Calculated properties

compound & space group & case & method & result \\
\hline
HfZrVS6 & P3m1 & - & r2SCAN meta-GGA & DOS within ~0.2 eV of E$_F$ 0.496 states/eV per atom; DOS spin polarization near E$_F$ 33.10 %; highest spin moment of any atom 1.844 Bohr magnetons \\
1T-VTe2 & P-3m1 & +3% uniaxial strain along [0001] & LDA (VWN) & DOS within ~0.2 eV of E$_F$ 0.910 states/eV per atom; ⟨v$_F$⟩ 2.868 10⁵ m/s; highest spin moment of any atom 0.000 Bohr magnetons \\